Computed values

According to TASK, interstitial O near the interface of amorphous HfO2 on amorphous InGa3Zn2O8 (0.3 Å into the amorphous InGa3Zn2O8 from interface 1, bonded to 1 O + 2 Zn at charge +1, bonded to 2 Hf + 2 Zn at charge -2) (remark: one site in one model; a metastable level in HSE06; the glass itself may hold the carrier; includes a wider rearrangement of the stack; the same calculation in HSE06 missed its lab check) has a transition level above valence band of amorphous InGa3Zn2O8 (-1/-2) of 0.67 eV.